hydroxyl-covered (0001) face of alpha-Al2O3 bearing 15.3 bridged OH groups per square nanometre, surface Al atom (bonded to 5 O; 1.4 Å below the adsorbate-free surface's top heavy atom) beside the adsorbed product of the step O-MoF5* + H2O → O-MoF4(OH)* + HF (earlier: MoF6 binds at O-H and loses F as HF), adsorbate coverage of 0.73 per nm²
functional: r²SCAN on r²SCAN+rVV10 geometries
remark: the product may have lower forms
Bader charge of Al (ground state): 2.50 e
Bader charge of Al (with the core hole, counting its charge): 2.96 e

gas-phase reaction HfCp2Me2 + NH3 → HfCp2Me(NH2) + CH4
functional: PBE0-D3(BJ)
remark: not checked against measurements; the barrier from the reactants' complex may be much higher
activation enthalpy at 298 K (one step, from separated reactants): 70.8 kJ/mol
activation entropy at 298 K and 1 bar (one step, from separated reactants): -159 J/(mol K)

amorphous form of InGaZnO4, O atom (neighbours In at 2.16 Å (which has 4 O), Zn at 2.16 Å (5 O), In at 2.17 Å (5 O), In at 2.37 Å (6 O); 2.69 Å from the defect) at an O vacancy holding one H (charge +1; as H on metal; the missing O was bonded to 3 In and 1 Zn; nearest metals Zn at 1.9 Å, In at 2.0 Å, In at 2.4 Å, In at 2.4 Å and Ga at 3.5 Å)
functional: HSE06 on r²SCAN geometries
remark: such values missed their lab check; a learned potential made the glass; the sign means little, as η is near 1
quadrupole coupling C_Q of ¹⁷O: 3.49 MHz
field-gradient asymmetry η: 0.89

the gas-phase abstraction RhCl(PF3)2 + H → Rh(PF3)2 + HCl
functional: transition-state theory with Eckart tunneling on ωB97M-V//ωB97X-D3(BJ)
remark: not checked against measurements; in ωB97M-V at 300 °C it's limited by collisions, so only an upper bound; part of the path wasn't followed, so the barrier may be higher; overstated, as the saddle lies below the reactants
log10 of the rate constant in cm³ molecule⁻¹ s⁻¹ (100 °C, high-pressure limit): -8.7
log10 of the rate constant in cm³ molecule⁻¹ s⁻¹ (200 °C, high-pressure limit): -8.6
log10 of the rate constant in cm³ molecule⁻¹ s⁻¹ (300 °C, high-pressure limit): -8.6
log10 of the rate constant in cm³ molecule⁻¹ s⁻¹ (400 °C, high-pressure limit): -8.5

clean β-Si3N4(0001) surface, N atom (in C2H6N; bonded to 2 C, and to Si of the surface) of the adsorbed product of the step SiMe3(NMe2) → SiMe3* + NMe2*, adsorbate coverage of 0.67 per nm²
functional: HSE06 ΔSCF on r²SCAN+rVV10 geometries
remark: not checked against measurements; the surface is metastable, as it has a lower form; the product may have lower forms
core-level N 1s binding-energy shift (relative to N bonded to 2 C and Si in gaseous SiMe3(NMe2)): 0.01 eV

the gas-phase dissociation In(OH) → In + OH
functional: B2GP-PLYP-D3(BJ)//ωB97X-D3(BJ)
remark: not checked against measurements
bond dissociation energy at 0 K: 4.04 eV

α-cristobalite SiO2(101) with 4.9 Q3 silanols (single Si-OH) per nm², reaction Zn-O-H* + Hf(NMe2)4 → Zn-O-Hf(NMe2)3* + HNMe2 (next cycle's ligand exchange; following O-H* + ZnMe2 → O-ZnMe* + CH4 and then O-ZnMe* + H2O → O-Zn(OH)* + CH4; the grafted Zn is bonded to one O and one OH of the surface), 1.63 nm² surface cell
functional: HSE06-D3(BJ)//r²SCAN+rVV10
remark: r2SCAN+rVV10 missed its lab check on barriers; a barrierless path may exist; a lower path may exist
activation barrier (from the adsorbed state): 0.45 eV
transition-state energy (relative to the separated reactants): -1.55 eV
reverse barrier (from the adsorbed products): 1.21 eV
overall barrier (largest rise from any state to a later one, desorption included): 1.24 eV

NaCl-type lutetium monosulfide
functional: r²SCAN
remark: not checked against measurements; the phonons aren't converged
electron-phonon coupling constant λ: 0.881
transport electron-phonon coupling constant λ_tr: 1.29
logarithmic average phonon energy ω_log: 9.99 meV